## RbO3 (space group P21/c)
r2SCAN meta-GGA results
crystallographic density Dx: 3.13 g/cc
energy relative to competing phases: 41 meV/atom
cohesive energy: 2.98 eV per atom

## Sc2NiAl4Si2 (space group I4/mmm)
r2SCAN meta-GGA results
shear modulus G: 68 GPa
elastic modulus (E): 169 GPa